Ba2Zn3CdO6 (space group C2) by PBEsol (remark: without LO-TO splitting) -> highest zone-center phonon 585 cm⁻¹
LiBiF4 (space group I41/amd) by HSE06 (remark: without LO-TO splitting) -> highest zone-center phonon 456 cm⁻¹
Sb4SSeTe4 (space group Pm) by PET-OMAD-S+D3(BJ) (machine-learned potential) -> shear modulus (Hill average) 24.38 GPa, Young's modulus (Hill average) 63.17 GPa, Poisson's ratio (Hill average) 0.295
MgGeP2O8 (space group C2/m) by r2SCAN+D3(BJ)-ATM -> volume 10 Å³ per atom
BaSrCa2O2Te2 (space group P3m1) by r2SCAN+D4 -> static dielectric constant 11
ScRuPtSn (space group I-4m2) by PBEsol -> elastic Debye temperature 352.5 K
ordered Sr0.75Ca0.25Se2 (space group P2), ε_[001] = +2.4%, uniaxial by r²SCAN -> energy relative to the unstrained cell 1.463 meV/atom, uniaxial stress, positive in tension 0.678 GPa
La3FeGe (space group P4mm) by PBEsol -> formation energy -0.3 eV per atom
Au2HgGeTe4 (space group I-42m) by vdW-DF -> volume 35 Å³ per atom
δ′-NbN (space group P63/mmc), +1.6% axial strain along [0001] at fixed cross-section by r²SCAN -> lowest optical phonon at the zone centre (negative if imaginary) 171.5 cm⁻¹, resistivity from phonons at 300 K (in the basal plane) 22.87 μΩ cm, resistivity from phonons at 300 K (along c) 17.88 μΩ cm, electron-phonon coupling constant λ 0.180, electrons' mean free path at 300 K 14.91 nm; vs experimental value: unstrained NbN (phase not stated): resistivity = 60 μΩ cm (300 K, nitrided powder), electron–phonon coupling constant = 0.95 (femtosecond pump-probe reflectivity); unstrained NbN (δ, cubic, B1 (rock-salt), Fm-3m): resistivity = 60 μΩ cm
CaNi2P2 (space group I4/mmm) by r²SCAN -> density of states within about 0.4 eV of the Fermi level 0.486 states/eV per atom
CaO3 (space group Aea2), +1.5% biaxial (001) strain at constant perpendicular cell length by r²SCAN -> mean distance to the nearest neighbour 1.685 Å, shortest distance from Ca to its first shell of neighbours 2.394 Å, longest distance from Ca to its first shell of neighbours 3.092 Å